{"compound": "bare W(110)", "system": "bis(tert-butylimido)bis(dimethylamido)molybdenum adsorbed on a full inhibitor layer of 3-hexyne (bound by hexyne → C6H9* + ½ H2; 3.4 per nm²), 1.48 nm² cell", "method": "r2SCAN+rVV10", "remark": "not checked against measurements", "energy change on adsorption of the intact molecule (negative if bound) [eV]": -0.86}